| Crystal | Symmetry | Functional | Result |
|---|---|---|---|
| Rh12TaSc3 | #123 | DFT-r2SCAN | bare plasma frequency ωpl 5.02 eV; root-mean-square Fermi velocity 4.10 ×10⁵ m/s; ρλ 9.02 ×10⁻¹⁶ Ω m²; lowest Drude plasma frequency 4.65 eV; largest principal value of ωp 5.19 eV; ρλ product along the best axis 8.32 ×10⁻¹⁶ Ω m² |
| ordered HfSb0.25As0.5P0.25 | #187 | DFT-r2SCAN | bare plasma frequency ωpl 2.62 eV; root-mean-square Fermi velocity 4.76 ×10⁵ m/s; ρλ 38.0 ×10⁻¹⁶ Ω m²; lowest Drude plasma frequency 1.96 eV; largest principal value of ωp 2.90 eV; ρλ product along the best axis 31.5 ×10⁻¹⁶ Ω m² |
| W3V4Ti | #123 | DFT-r2SCAN | bare plasma frequency ωpl 6.31 eV; root-mean-square Fermi velocity 4.73 ×10⁵ m/s; ρλ 6.49 ×10⁻¹⁶ Ω m²; lowest Drude plasma frequency 6.31 eV; largest principal value of ωp 6.32 eV; ρλ product along the best axis 6.41 ×10⁻¹⁶ Ω m² |
| MoV2Ge6 | #21 | DFT-r2SCAN | bare plasma frequency ωpl 1.81 eV; root-mean-square Fermi velocity 2.62 ×10⁵ m/s; ρλ 45.1 ×10⁻¹⁶ Ω m²; lowest Drude plasma frequency 1.74 eV; largest principal value of ωp 1.86 eV; ρλ product along the best axis 41.1 ×10⁻¹⁶ Ω m² |
| Hf6RhSe2 | P-62m | DFT-r2SCAN | bare plasma frequency ωpl 3.57 eV; root-mean-square Fermi velocity 4.38 ×10⁵ m/s; ρλ 17.3 ×10⁻¹⁶ Ω m²; lowest Drude plasma frequency 1.71 eV; largest principal value of ωp 5.70 eV; ρλ product along the best axis 6.85 ×10⁻¹⁶ Ω m² |
| Ag3ZnAl2 | Imma | DFT-r2SCAN | bare plasma frequency ωpl 6.79 eV; root-mean-square Fermi velocity 10.1 ×10⁵ m/s; ρλ 12.2 ×10⁻¹⁶ Ω m²; lowest Drude plasma frequency 6.18 eV; largest principal value of ωp 7.25 eV; ρλ product along the best axis 11.0 ×10⁻¹⁶ Ω m² |
| ordered YTe0.5Se0.5 | #160 | r2SCAN+rVV10 | bare plasma frequency ωpl 1.02 eV; root-mean-square Fermi velocity 3.47 ×10⁵ m/s; ρλ 172 ×10⁻¹⁶ Ω m²; lowest Drude plasma frequency 0.88 eV; largest principal value of ωp 1.09 eV; ρλ product along the best axis 156 ×10⁻¹⁶ Ω m² |
| Y2Ge | #189 | DFT-r2SCAN | bare plasma frequency ωpl 2.01 eV; root-mean-square Fermi velocity 3.55 ×10⁵ m/s; ρλ 45.4 ×10⁻¹⁶ Ω m²; lowest Drude plasma frequency 1.34 eV; largest principal value of ωp 2.92 eV; ρλ product along the best axis 21.8 ×10⁻¹⁶ Ω m² |
| Zr2PdZn6 | P-3m1 | DFT-r2SCAN | bare plasma frequency ωpl 3.37 eV; root-mean-square Fermi velocity 3.66 ×10⁵ m/s; ρλ 17.7 ×10⁻¹⁶ Ω m²; lowest Drude plasma frequency 3.06 eV; largest principal value of ωp 3.93 eV; ρλ product along the best axis 14.0 ×10⁻¹⁶ Ω m² |
| GaIn8 | #139 | DFT-r2SCAN | bare plasma frequency ωpl 9.26 eV; root-mean-square Fermi velocity 14.1 ×10⁵ m/s; ρλ 8.70 ×10⁻¹⁶ Ω m²; lowest Drude plasma frequency 9.10 eV; largest principal value of ωp 9.58 eV; ρλ product along the best axis 8.11 ×10⁻¹⁶ Ω m² |
| Ag2Zn2Al3 | P21/c | DFT-r2SCAN | bare plasma frequency ωpl 5.28 eV; root-mean-square Fermi velocity 7.69 ×10⁵ m/s; ρλ 14.7 ×10⁻¹⁶ Ω m²; lowest Drude plasma frequency 4.85 eV; largest principal value of ωp 5.87 eV; ρλ product along the best axis 12.3 ×10⁻¹⁶ Ω m² |
| SnPt6Mg | #123 | DFT-r2SCAN | bare plasma frequency ωpl 4.32 eV; root-mean-square Fermi velocity 3.89 ×10⁵ m/s; ρλ 11.0 ×10⁻¹⁶ Ω m²; lowest Drude plasma frequency 4.31 eV; largest principal value of ωp 4.34 eV; ρλ product along the best axis 11.0 ×10⁻¹⁶ Ω m² |
| PtRh4Ca2Sb3 | #115 | DFT-r2SCAN | bare plasma frequency ωpl 3.14 eV; root-mean-square Fermi velocity 3.15 ×10⁵ m/s; ρλ 16.9 ×10⁻¹⁶ Ω m²; lowest Drude plasma frequency 2.42 eV; largest principal value of ωp 3.45 eV; ρλ product along the best axis 14.2 ×10⁻¹⁶ Ω m² |
| Sn4PtCa | #11 | DFT-r2SCAN | bare plasma frequency ωpl 4.15 eV; root-mean-square Fermi velocity 6.48 ×10⁵ m/s; ρλ 19.7 ×10⁻¹⁶ Ω m²; lowest Drude plasma frequency 3.50 eV; largest principal value of ωp 4.83 eV; ρλ product along the best axis 14.4 ×10⁻¹⁶ Ω m² |
| PdSi4P4 | #1 | DFT-r2SCAN | bare plasma frequency ωpl 0.46 eV; root-mean-square Fermi velocity 1.98 ×10⁵ m/s; ρλ 499 ×10⁻¹⁶ Ω m²; lowest Drude plasma frequency 0.38 eV; largest principal value of ωp 0.51 eV; ρλ product along the best axis 419 ×10⁻¹⁶ Ω m² |
| InAgMgSc | #216 | DFT-r2SCAN | bare plasma frequency ωpl 5.09 eV; root-mean-square Fermi velocity 7.71 ×10⁵ m/s; ρλ 14.7 ×10⁻¹⁶ Ω m² |
| CuRhLaSi2 | #119 | DFT-r2SCAN | bare plasma frequency ωpl 4.56 eV; root-mean-square Fermi velocity 4.53 ×10⁵ m/s; ρλ 12.3 ×10⁻¹⁶ Ω m²; lowest Drude plasma frequency 3.99 eV; largest principal value of ωp 5.53 eV; ρλ product along the best axis 9.80 ×10⁻¹⁶ Ω m² |
| Pt4Rh3Fe2 | #12 | DFT-r2SCAN | bare plasma frequency ωpl 2.36 eV; root-mean-square Fermi velocity 1.81 ×10⁵ m/s; ρλ 18.0 ×10⁻¹⁶ Ω m²; lowest Drude plasma frequency 2.29 eV; largest principal value of ωp 2.50 eV; ρλ product along the best axis 16.5 ×10⁻¹⁶ Ω m² |
| AlAuCa | #62 | DFT-r2SCAN | bare plasma frequency ωpl 3.98 eV; root-mean-square Fermi velocity 6.23 ×10⁵ m/s; ρλ 20.6 ×10⁻¹⁶ Ω m²; lowest Drude plasma frequency 3.32 eV; largest principal value of ωp 4.45 eV; ρλ product along the best axis 16.6 ×10⁻¹⁶ Ω m² |
| Ca2MnGe2 | C2/m | DFT-r2SCAN | bare plasma frequency ωpl 0.83 eV; root-mean-square Fermi velocity 1.71 ×10⁵ m/s; ρλ 148 ×10⁻¹⁶ Ω m²; lowest Drude plasma frequency 0.40 eV; largest principal value of ωp 1.30 eV; ρλ product along the best axis 70.0 ×10⁻¹⁶ Ω m² |
| PtMgScLi | #216 | DFT-r2SCAN | bare plasma frequency ωpl 3.89 eV; root-mean-square Fermi velocity 3.20 ×10⁵ m/s; ρλ 12.1 ×10⁻¹⁶ Ω m² |
| WSb2S | #12 | DFT-r2SCAN | bare plasma frequency ωpl 3.50 eV; root-mean-square Fermi velocity 8.64 ×10⁵ m/s; ρλ 37.0 ×10⁻¹⁶ Ω m²; lowest Drude plasma frequency 0.79 eV; largest principal value of ωp 5.75 eV; ρλ product along the best axis 14.4 ×10⁻¹⁶ Ω m² |
| Y2FeGa3 | P63/mmc | DFT-r2SCAN | bare plasma frequency ωpl 2.32 eV; root-mean-square Fermi velocity 2.71 ×10⁵ m/s; ρλ 27.4 ×10⁻¹⁶ Ω m²; lowest Drude plasma frequency 2.27 eV; largest principal value of ωp 2.34 eV; ρλ product along the best axis 23.5 ×10⁻¹⁶ Ω m² |
| Rh2Y3Ge4 | #12 | DFT-r2SCAN | bare plasma frequency ωpl 2.81 eV; root-mean-square Fermi velocity 3.33 ×10⁵ m/s; ρλ 23.8 ×10⁻¹⁶ Ω m²; lowest Drude plasma frequency 2.07 eV; largest principal value of ωp 3.27 eV; ρλ product along the best axis 19.1 ×10⁻¹⁶ Ω m² |
| Ca2CoPtO6 | P-1 | r2SCAN+U | bare plasma frequency ωpl 1.05 eV; root-mean-square Fermi velocity 0.95 ×10⁵ m/s; ρλ 46.6 ×10⁻¹⁶ Ω m²; lowest Drude plasma frequency 0.64 eV; largest principal value of ωp 1.31 eV; ρλ product along the best axis 31.0 ×10⁻¹⁶ Ω m² |
| Mn3Zr2Ge | #12 | DFT-r2SCAN | bare plasma frequency ωpl 3.22 eV; root-mean-square Fermi velocity 2.95 ×10⁵ m/s; ρλ 15.4 ×10⁻¹⁶ Ω m²; lowest Drude plasma frequency 2.99 eV; largest principal value of ωp 3.61 eV; ρλ product along the best axis 13.4 ×10⁻¹⁶ Ω m² |
| GaCu2NiLa | #44 | DFT-r2SCAN | bare plasma frequency ωpl 5.04 eV; root-mean-square Fermi velocity 5.72 ×10⁵ m/s; ρλ 11.5 ×10⁻¹⁶ Ω m²; lowest Drude plasma frequency 3.19 eV; largest principal value of ωp 5.82 eV; ρλ product along the best axis 8.74 ×10⁻¹⁶ Ω m² |
| LaZrNi2P2 | P-3m1 | DFT-r2SCAN | bare plasma frequency ωpl 3.37 eV; root-mean-square Fermi velocity 3.35 ×10⁵ m/s; ρλ 16.1 ×10⁻¹⁶ Ω m²; lowest Drude plasma frequency 2.40 eV; largest principal value of ωp 3.77 eV; ρλ product along the best axis 14.0 ×10⁻¹⁶ Ω m² |
| V3Zn3Al | P63/m | DFT-r2SCAN | bare plasma frequency ωpl 1.76 eV; root-mean-square Fermi velocity 1.66 ×10⁵ m/s; ρλ 28.2 ×10⁻¹⁶ Ω m²; lowest Drude plasma frequency 1.43 eV; largest principal value of ωp 2.27 eV; ρλ product along the best axis 17.9 ×10⁻¹⁶ Ω m² |
| Sn3Zr2Y4N3 | #15 | DFT-r2SCAN | bare plasma frequency ωpl 2.33 eV; root-mean-square Fermi velocity 3.61 ×10⁵ m/s; ρλ 36.6 ×10⁻¹⁶ Ω m²; lowest Drude plasma frequency 1.58 eV; largest principal value of ωp 2.74 eV; ρλ product along the best axis 29.3 ×10⁻¹⁶ Ω m² |
| RhCa3Sr | #221 | DFT-r2SCAN | bare plasma frequency ωpl 3.21 eV; root-mean-square Fermi velocity 4.15 ×10⁵ m/s; ρλ 22.8 ×10⁻¹⁶ Ω m²; current spin polarization -38 % |
| AlCo3Zr2 | #194 | DFT-r2SCAN | bare plasma frequency ωpl 2.89 eV; root-mean-square Fermi velocity 2.52 ×10⁵ m/s; ρλ 16.1 ×10⁻¹⁶ Ω m²; lowest Drude plasma frequency 2.85 eV; largest principal value of ωp 2.98 eV; ρλ product along the best axis 15.9 ×10⁻¹⁶ Ω m² |